Computed values

am-SiO2 with a surface concentration of 4.1 Si-CH3 moieties per nm², N atom (in a molecule with no bond to the surface; bonded to 2 H and C; donating an H bond to O) of intact adsorbed (3-aminopropyl)triethoxysilane, adsorbed at a surface density of 0.69 × 10¹⁴ per cm² by r²SCAN ΔSCF on r²SCAN+rVV10 geometries (remark: its lab check passed, but had no case like this; one small patch, and a learned potential made the glass) -> EB(N 1s) (adsorbate-free surface E_vac = 0, calibrated to one experimental line) 403.35 eV
amorphous HfO2 sandwiched between TaN(001) electrodes, mean line of the regular N atoms inside the electrode in a stack by PBEsol ΔSCF on r²SCAN geometries (remark: one small model of the interface) -> N 1s binding energy relative to the Fermi level, calibrated to one measured line 398.16 eV
gaseous 2-dimethylaminoethanol (Hdmae), N atom (bonded to 3 C), molecule in vacuo by RPBE ΔSCF on r²SCAN+rVV10 geometries -> N 1s ionization potential (IP, relative to vacuum, aligned to one experimental line) 404.97 eV, N 1s CLS relative to N coordinated to 3 H in an isolated NH3 molecule -0.55 eV
amorphous Si3N4 with 4.3 NH2 and 4.3 NH per nm², surface N atom (bonded to H, N and Si; donating an H bond to N; 1.6 Å below the adsorbate-free surface's top heavy atom) beside reacted F2 (split into 2 × F (on Si)), coverage 0.86 per nm² by PBEsol ΔSCF on r²SCAN+rVV10 geometries (remark: its lab check passed, but had no case like this; one small patch, and a learned potential made the glass; the surface is metastable, as it has a lower form; other products may be lower) -> EB(N 1s) (adsorbate-free surface E_vac = 0, calibrated to one experimental line) 402.35 eV, binding energy offset of the nitrogen 1s photoemission peak from the substrate's own peak 1.19 eV